Task: estimate the WC result for MnFe5Pt2 (I4/mmm, #139) (remark: doubtful: it includes the strain energy of another functional's geometry).
Answer: energy of formation 0.0 eV/atom

Q: What does PET-OMat-S (machine-learned potential) give for LaCoGa5 (P4/mmm, #123)?
A: The energy of formation is -0.4 eV/atom.

Task: estimate the DFT-r2SCAN result for HfAlNbN3 (P-3m1, #164) (P-3m1 ordering, 0% unlike pairs).
Answer: energy of formation -1.4 eV/atom

Q: What does DFT-r2SCAN give for In7P2As3Sb2 (R3m)?
A: The energy of formation is -0.3 eV/atom.

Q: What does BLYP give for NbZr2Ru4Ge2Si2 (Immm) (remark: doubtful: it includes the strain energy of another functional's geometry)?
A: The energy of formation is -0.5 eV/atom.

Q: What does DFT-r2SCAN give for NaCaSb (F-43m, #216)?
A: The energy of formation is -1.0 eV/atom.

Q: What does DFT-r2SCAN give for K2AlH5 (P4/mmm, #123)?
A: The energy of formation is -0.3 eV/atom.

Task: estimate the DFT-PBEsol result for Mn3Fe2Ni (I4/mmm, #139).
Answer: energy of formation 0.1 eV/atom

Q: What does MACE-MPA-0 (machine-learned potential) give for Ag2Sn3SiAs6 (P1, #1)?
A: The energy of formation is 0.0 eV/atom.

Q: What does DFT-PBEsol give for ScPt7 (Fm-3m, #225)?
A: The energy of formation is -0.5 eV/atom.

Task: estimate the PET-MAD-S 1.6 (machine-learned potential) result for PbCd2SnS4 (Pmmm, #47).
Answer: energy of formation -0.6 eV/atom

Q: What does TM give for Sb6S2Se2Te5 (C2/m, #12) (remark: doubtful: it includes the strain energy of another functional's geometry)?
A: The energy of formation is -0.2 eV/atom.

Q: What does DFT-r2SCAN give for Nb2Ti2BiSb (I4mm, #107)?
A: The energy of formation is -0.2 eV/atom.

Task: estimate the DFT-PBEsol result for TaCr3Al2C2 (P3m1, #156).
Answer: energy of formation -0.3 eV/atom

Q: What does r²SCAN-L give for Hf3ZrS4Se4 (P-3m1, #164) (remark: doubtful: it includes the strain energy of another functional's geometry)?
A: The energy of formation is -1.6 eV/atom.

Task: estimate the PET-OMAD-S (machine-learned potential) result for LaScAg2Cd2Sb4 (P3m1, #156).
Answer: energy of formation -0.4 eV/atom

Q: What does DFT-PBEsol give for VZnBi (I4/mmm, #139)?
A: The energy of formation is 0.1 eV/atom.

Q: What does DFT-r2SCAN give for TiTaCr4 (F-43m)?
A: The energy of formation is 0.1 eV/atom.

Q: What does DFT-PBEsol give for CaIrSn2 (Cmcm, #63)?
A: The energy of formation is -0.6 eV/atom.

Task: estimate the SOGGA11 result for Hf2Zr2C3O (R-3m) (remark: doubtful: it includes the strain energy of another functional's geometry).
Answer: energy of formation -1.6 eV/atom

Task: estimate the vdW-DF-cx result for Hg3Mg3SSe5 (P3m1).
Answer: energy of formation -0.8 eV/atom

Task: estimate the rVV10 result for Co2Ga2Se5 (P-3m1, #164).
Answer: energy of formation -0.3 eV/atom

Task: estimate the AM05 result for CdSnZn2Te4 (Ama2, #40) (remark: doubtful: it includes the strain energy of another functional's geometry).
Answer: energy of formation -0.2 eV/atom

Task: estimate the r²SCAN+D4 result for Tl2TeS4 (C2/m, #12).
Answer: energy of formation -0.1 eV/atom